We ran r2SCAN+rVV10 with HSE06 band edges on BiOBr(001) deposited on TlInS2(0001) and found that its band offset VBM(film) − VBM(substrate) is -3.14 eV and its band offset CBM(film) − CBM(substrate) is -1.12 eV.

We ran r2SCAN+rVV10 with HSE06 band edges on KBr(100) deposited on cubic GaN(110) and found that its band offset VBM(film) − VBM(substrate) is -1.53 eV and its band offset CBM(film) − CBM(substrate) is 0.983 eV.